MAX-phase V<sub>2</sub>GaC, biaxially strained by -1.2% in the (10-10) plane / HSEsol / N(E) within ~0.2 eV of E<sub>F</sub>: 0.404 states/eV per atom / strain energy per atom: 4.717 meV atom⁻¹ / half-trace of the in-plane stress tensor (compression negative): -5.711 GPa
BaYCu<sub>2</sub>Ga<sub>2</sub> (P-3m1), +2.4% strain along [1-100], no Poisson relaxation / r²SCAN / N(E) within ~0.2 eV of E<sub>F</sub>: 0.611 states/eV per atom / strain energy per atom: 3.920 meV atom⁻¹ / applied uniaxial stress (σ > 0 for tension): 2.349 GPa
Sc<sub>2</sub>PdCu<sub>2</sub> (I4/mmm) / r²SCAN / N(E) within ~0.2 eV of E<sub>F</sub>: 0.426 states/eV per atom
Ni3AlS4 (I-42m) / GGA-PBEsol / N(E) within ~0.2 eV of E<sub>F</sub>: 0.828 states/eV per atom